| Crystal | Symmetry | Case | Theory | Remark | Result | experiment |
|---|---|---|---|---|---|---|
| TiRuO4 | Cmmm | Ta substituting for Ti, 1 in 4 | GGA-PBE | - | density of electronic states g(E) within roughly 0.4 eV on either side of the Fermi level 0.507 states/eV per atom; near-E_F spin polarization -27.35 %; net spin magnetization integrated over the cell 4.604 μB; maximum local spin moment 0.670 μB | - |
| RbZn4As3 | P4/mmm | neutral Rb vacancy, 32-atom cell | revTPSS | - | calculated energy gap between occupied and unoccupied states 0.000 eV | - |
| Hf3CN2 | P-3m1 | neutral Hf vacancy (next to 6 N), 24-atom cell, from the pure elements | vdW-DF-cx | doubtful: it includes the strain energy of another functional's geometry | energy of formation 3.4 eV | - |
| CdHgZnSe3 (11-20) surface | #156 | film thickness 6.4 Å | HSE | - | calculated minimum direct energy gap 2.071 eV | - |
| ordered Ta0.5Nb0.5C (11-20) surface | #166 | film thickness 6.3 Å | LDA | - | density of electronic states g(E) within roughly 0.2 eV on either side of the Fermi level 0.416 states/eV per atom | - |
| SnSiTe | P4/nmm | Br substituting for Te, 1 in 8 | LDA | - | density of electronic states g(E) within roughly 0.4 eV on either side of the Fermi level 0.394 states/eV per atom | - |
| wurtzite boron phosphide (11-20) surface | - | film thickness 8.0 Å | GGA-PBE | - | VBM depth below vacuum 5.7 eV | - |
| RuCo3Si4 | R3 | Zn substituting for Co, 1 in 12 | GGA-PBE | - | net spin magnetization integrated over the cell 0.000 μB; maximum local spin moment 0.000 μB | - |
| Ga6N5P | #8 | N-site O (site 3 of 5), 1-in-10 replacement | AM05 | doubtful: it includes the strain energy of another functional's geometry | substitution energy E_sub -0.9 eV | - |
| α-cristobalite silicon dioxide (100) surface | - | film thickness 7.5 Å | non-SCC DFTB (tight binding) | - | surface formation energy 0.6 J/m^2 | SiO2 (amorphous): mean surface energy 0.259 J/m² (296 K, surface enthalpy, dried precipitated silica gel, heat of solution calorimetry) |
| HfVSi (100) surface | #129 | film thickness 3.6 Å | LDA | - | density of electronic states g(E) within roughly 0.2 eV on either side of the Fermi level 1.298 states/eV per atom | - |
| TaW (110) surface | #67 | film thickness 9.2 Å | GGA-PBEsol | - | electron work function 4.1 eV | - |
| lanthanum aluminum germanide | - | thin film exposing the (110) face, ca. 8 Å thick, outermost aluminum exchanged for indium | GGA-PBEsol | - | nearest-neighbor distance averaged over all atoms 2.701 Å; z_max − z_min of the atomic positions 6.335 Å; separation between a replacement atom and the closest atom in the rest of the thin film 2.681 Å | - |
| L21 ZrCu2Al (110) surface | - | film thickness 4.4 Å | SevenNet-l3i5 (machine-learned potential) | - | surface formation energy 1.5 J/m^2 | - |
| Mg2GeSiN4 | #4 | neutral Ge-on-Si antisite defect, 32-atom cell, chemical potentials of the pure elements | PBE+D3(BJ) | doubtful: it includes the strain energy of another functional's geometry | energy of formation 2.8 eV | - |
| aluminum antimonide (110) surface | - | film thickness 13.1 Å | GGA-PBEsol | - | CBM depth below vacuum 4.3 eV | electron affinity 3.65 eV (single crystal, (110) face, photoelectric threshold minus gap) |
| InGaSSe | #160 | isolated sheet, 3 layers thick | HSE | doubtful | CBM depth below vacuum 3.8 eV | - |
| ordered Hf0.5Ti0.5N (110) surface | #123 | film thickness 8.7 Å | LDA | - | surface formation energy 1.8 J/m^2 | - |
| TiFe | - | thin film exposing the (110) face, slab thickness of about 12 Å | GGA-PBEsol | - | cell parameter a 2.912 Å; lattice parameter b 4.119 Å; nearest-neighbor distance averaged over all atoms 2.470 Å; z_max − z_min of the atomic positions 10.37 Å | - |
| MgSiO3 | C2/m | neutral O vacancy (next to 1 Si), 30-atom cell | GGA-PBEsol | - | maximum host-atom displacement 0.163 Å | - |
| Ge2SiN4 | #6 | - | GGA-PBEsol | - | average distance from Si to its 4 nearest neighbors 1.760 Å | - |
| gallium (010) surface | #64 | film thickness 7.7 Å | GGA-PBE | - | electron work function 4.3 eV | Ga (Cmce): work function 4.16 eV (mean of literature values, surface cleanliness less certain) |
| HfTiVN3 | #156 | neutral vacant Hf site, 24-atom supercell | r²SCAN | doubtful | density of electronic states g(E) within roughly 0.4 eV on either side of the Fermi level 0.334 states/eV per atom; near-E_F spin polarization -7.05 %; net spin magnetization integrated over the cell 0.361 μB; maximum local spin moment 1.410 μB | - |
| wurtzite aluminum arsenide | #186 | - | WC | doubtful: it includes the strain energy of another functional's geometry | formation enthalpy -0.5 eV per atom | AlAs (F-43m): formation enthalpy -27.8 kcal/mol (298 K) |
| Ag3In | - | thin film exposing the (111) face, slab thickness of about 10 Å | PBE+D3(BJ) | - | density of electronic states g(E) within roughly 0.2 eV on either side of the Fermi level 0.418 states/eV per atom | - |
| TiSiC2 | #186 | neutral H in an interstitial position, 32-atom cell, chemical potentials of the pure elements | GGA-PBE | - | energy of formation 0.6 eV | - |
| Sr3ZrHf2O9 | #65 | - | LDA | - | conduction-band effective mass 0.46 m₀ | - |
| In2Ga3AlAs5P | #8 | - | MACE-MPA-0 (machine-learned potential) | - | longitudinal sound velocity v_l (polycrystalline) 4.549 km/s; speed of sound (shear waves, polycrystal) 2.441 km/s; Debye temperature (elastic) 277.2 K | - |
| In2ScGaO6 | #146 | neutral vacant Sc site, 40-atom cell, chemical potentials of the pure elements | GGA-PBEsol | - | energy of formation 13.3 eV | - |
| Lu3Pt3In2Sn | Amm2 | - | r²SCAN | - | average distance from In to its 4 nearest neighbors 2.806 Å | - |
| Si5C2Ge3 | Cm | neutral Ge vacancy (site 2 of 3), 30-atom cell | r²SCAN | - | mean outward NN displacement Δr around the defect -0.302 Å; maximum host-atom displacement 0.528 Å | - |
| γ-gallium(II) selenide | - | isolated sheet, 3 layers thick | rev-vdW-DF2 | doubtful | CBM depth below vacuum 4.4 eV | GaSe (phase not stated): electron affinity 3.35 eV |